Calculated properties

Ho3Hg (P6_3/mmc) by r2SCAN => D_calc 10.73 g/cc, electronic DOS g(EF) 0.75 per eV per atom
MnCoSb2 (P-3m1) by PBE => D_calc 7.90 g/cc, formation energy ΔEcp relative to the most competing phases 47 meV per atom, energy of cohesion 3.66 eV/atom, electronic DOS g(EF) 0.43 per eV per atom